First-principles data

Ge_Ga (next to 1 In, 2 S and 1 Se) in a sheet of Ga3 In3 S1 Se5 (substituted fraction x = 1/9) was studied in LDA (remark: doubtful), where its work function equals 4.86 eV.

the (10-10) Ca1 Cu2 Si1 surface (P63/mmc) (10.5 Å thick film) was studied in MGGAC, where its work function equals 3.41 eV.

the (100) Mo4 Ta1 Ti1 surface (Cmmm) (4.4 Å thick film) was studied in HSE06, where its work function equals 4.47 eV.

the (001) Ba2 O3 Pd1 surface (Immm) (19.8 Å thick film) was studied in LDA, where its work function equals 2.60 eV.

Within PBEsol, a (100)-oriented slab of Ag3 Ba1 In1 (≈8 Å thick, Ag → Cu substitution at the outermost Ag sites) is found to have a work function of 3.36 eV.

the (100) As2 Mn3 O2 Sr2 surface (I4/mmm) (3.9 Å thick film) was studied in r²SCAN (remark: doubtful), where its work function equals 2.57 eV.

Within r²SCAN, the (100) Cu5 Sn1 surface (Cmmm) (3.8 Å thick film) is found to have a work function of 4.31 eV.

Within r²SCAN, the (010) Al3 Au2 Hf2 Rh1 Zr1 surface (Amm2) (5.8 Å thick film) is found to have a work function of 3.58 eV.

Within r2SCAN+SOC, Ge substituting for Ga (next to 1 Ga, 1 S and 2 Te) in a sheet of Ga2TeS (1 in 16) (remark: doubtful) is found to have a work function of 3.90 eV.

the (010) Mo1 Nb1 W3 surface (Fmm2) (9.0 Å thick film) was studied in OFR2, where its work function equals 4.64 eV.

Within r²SCAN, the (11-20) surface of CoPt2Cu (R3m) (5.3 Å film) is found to have a work function of 4.96 eV.

the (001) Ag2 In1 surface (Pnma) (13.2 Å thick film) was studied in r2SCAN+D4, where its work function equals 4.20 eV.